## hydroxylated monoclinic HfO2(-111), with 2.3 terminal OH and 2.3 bridging OH per nm², C atom (in C4H10Ga; bonded to 2 H, C and Ga; one of 2 alike) of the adsorbed product of the step O-H* + GaEt3 → O-GaEt2* + C2H6, coverage 0.76 per nm²
PBEsol ΔSCF on r²SCAN+rVV10 geometries results
remark: its lab check passed, but had no case like this; the product may have lower forms
core-level C 1s binding energy (from the vacuum level of the adsorbate-free surface, calibrated to one measured line): 288.85 eV

## interstitial O in loosely packed, low-density amorphous InGaZnO4 (5.53 g/cm³), at a site where it rests at charge 0 as a peroxide ion, with O bonded to Zn at 1.98 Å, In at 2.17 Å, and O bonded to Ga at 1.99 Å, Zn at 2.05 Å, In at 2.57 Å, Fermi level at the conduction band minimum, against ½O2
HSE06 (relaxed in HSE06) results
remark: a learned potential made the glass; not checked against measurements, and a related check on crystals missed; one site in one model
formation energy (charge -2): -0.92 eV

## heavily doped Ge (Fd-3m) with Cd substituting for 1.56% of the host atoms (6.8×10²⁰ cm⁻³), periodic dopants in the neutral charge state, undoped r2SCAN lattice vectors, spin-orbit effects omitted, bottom of the conduction band taken at L
r²SCAN results
remark: not checked against measurements; the band is ill-defined at some k-points; the mass is rough, as the band is strongly mixed
band velocity relative to the undoped band's (corrected for the array's band folding, at the Fermi surface): 0.94

## methyl-terminated OSG (SiCOH) with Me/Si = 1.0 (Si22C22O33H66 cell), one Kr atom, lowest-energy interstitial site of one cell, centre 2.09 Å from the nearest pristine host atom, shortest contact with the host Kr···H 2.81 Å
r²SCAN on r²SCAN+rVV10 geometries results
remark: not checked against measurements; the glass is a bond-switching model
solution energy (from the free gas, negative if bound): 0.08 eV

## 4H-SiC, complex formed by Mg at the Si position and an O interstitial, 4H polytype, charge +1, spin 1/2, on the quasi-cubic site of Si, about C1 symmetry, nucleus: O with 1 C at 1.31 Å, 1 Si at 1.70 Å and 1 Mg at 1.99 Å, part of the defect, 2.96 Å from the atom with the most spin
r²SCAN on HSE06 geometries results
remark: rough, as it's sensitive to the k-mesh; in a test radical the isotropic part was over 25% off the all-electron value
isotropic ¹⁷O hyperfine coupling a: 4.57 MHz
axial ¹⁷O hyperfine coupling b (A∥ = a + 2b): -2.02 MHz

## O_i point defect near the interface of a-Al2O3 on a-SiO2, 3.4 Å from interface 1 on the a-Al2O3 side, q = +1: 1 O + 1 Si neighbours, q = -2: 2 Si neighbours
HSE06 results
remark: one site in one model; includes a wider rearrangement of the stack; the defect moves or rebonds away from this site; not converged with the cell's size; an unsure charge correction; this method missed its lab check
transition level above valence band of amorphous Al2O3 (0/-2): 1.51 eV
transition level below conduction band of amorphous Al2O3 (0/-2): 3.92 eV
transition level above valence band of amorphous SiO2 (0/-2): 2.04 eV
transition level below conduction band of amorphous SiO2 (0/-2): 5.44 eV

## BN [F-43m], interstitial N, charge +1, D2d symmetry, local vibrational mode: the only one, mainly a stretch of N-N
HSE06 at r²SCAN's lattice results
harmonic wavenumber: 1729 cm-1

## clean Cu(111) surface, surface Cu atom (bonded to H and 9 Cu, and to B of the adsorbate; 0.1 Å above the adsorbate-free surface's top heavy atom) beside the adsorbed product of the step B2H6 → H* + B2H5* (B2H6 dissociates at its B-H bond), adsorbate coverage of 1.14 per nm²
r²SCAN ΔSCF on r²SCAN+rVV10 geometries results
remark: its lab check passed, but had no case like this; the product may have lower forms
core-level Cu 2p3/2 binding energy (from the Fermi level, calibrated to one measured line): 932.86 eV
core-level Cu 2p3/2 binding-energy shift (relative to the substrate's own line): 0.06 eV
initial-state part of the Cu 2p3/2 shift (relative to the substrate's own line): 0.15 eV
final-state (screening) part of the Cu 2p3/2 shift (relative to the substrate's own line): -0.09 eV

## Al–I scission reaction Al(C5H7O2)I2* → Al(C5H7O2)I* + I* (C5H7O2 = acac) on Al/Ir-terminated IrAl(110), acac: acetylacetonate
r²SCAN+rVV10//rev-vdW-DF2 results
remark: this method puts whole depositions too far uphill
reaction energy (each species adsorbed separately): -0.69 eV

## c-SrTiO3:F (Pm-3m) with F_O on 4.17% of O sites, 2.1×10²¹ cm⁻³, periodic neutral impurities, r2SCAN lattice of the undoped host, spin-orbit coupling neglected
r²SCAN results
remark: not checked against measurements; forms that distort the whole host were lower
Fermi level above the conduction band edge (undoped host with as many electrons in jellium): 0.227 eV

## monoclinic CoGe [C2/m, no. 12], grain-boundary-free, perfectly rough surfaces (p = 0), orientationally averaged
r²SCAN + a Boltzmann size-effect model results
remark: not checked against measurements; its bulk resistivity comes from a calculation that missed its lab check
thin-film resistivity at 295 K (5 nm thick): 53.8 μΩ cm
thin-film resistivity at 295 K (10 nm thick): 42.4 μΩ cm
thin-film resistivity at 295 K (20 nm thick): 36.3 μΩ cm
thin-film resistivity at 295 K (50 nm thick): 32.8 μΩ cm

## CuPd [Pm-3m], in tension along [100], other stresses relaxed
GGA-PBEsol results
remark: past the first instability in r2SCAN
true tensile stress (at 5% tensile strain): 1.48 GPa
true tensile stress (at 6.2% tensile strain): 1.55 GPa
true tensile stress (at 6.8% tensile strain): 1.58 GPa
true tensile stress (at 7.5% tensile strain): 1.54 GPa
true tensile stress (at 10% tensile strain): 0.94 GPa